Computed values

Be4PoTe3 (space group I-42m) by r2SCAN+rVV10 => density 5.67 g/cm³, energy above competing phases 3 meV/atom, cohesive energy 3.56 eV/atom
aluminium arsenite (AlAsO₃) (space group C2/c, monoclinic) by r2SCAN+rVV10 => density 4.60 g/cm³, cohesive energy 5.30 eV/atom
Zr₇N₈ (space group Cmcm, orthorhombic) by r2SCAN meta-GGA => density 6.53 g/cm³, cohesive energy 7.04 eV/atom, states at Fermi level 0.198 per eV per atom
BiOS (space group I4/mmm) by r2SCAN+rVV10 => density 7.64 g/cm³, energy above competing phases 81 meV/atom, cohesive energy 3.75 eV/atom
Pd₂SbAs₂P (space group Pca2₁, orthorhombic) by r2SCAN meta-GGA => density 7.43 g/cm³, energy above competing phases 77 meV/atom, cohesive energy 3.62 eV/atom, states at Fermi level 0.20 per eV per atom
LaTh₃C₄ (space group Pm-3m, cubic) by r2SCAN+rVV10 => density 9.59 g/cm³, energy above competing phases 120 meV/atom, cohesive energy 7.04 eV/atom, states at Fermi level 0.44 per eV per atom
magnesium aluminium oxide (MgAl₂O₄) (space group Pnma, orthorhombic) by r2SCAN meta-GGA => density 3.44 g/cm³, energy above competing phases 89 meV/atom, cohesive energy 6.06 eV/atom; vs experiment: MgAl2O4 (Fd-3m): cohesive energy 6.101 eV per atom; MgAl2O4 (spinel, Fd-3m): density 3.6 g/cm³ (298 K)
TaW₂Mo (space group Immm, orthorhombic) by r2SCAN meta-GGA => density 16.46 g/cm³, energy above competing phases 6 meV/atom, cohesive energy 7.50 eV/atom, states at Fermi level 0.38 per eV per atom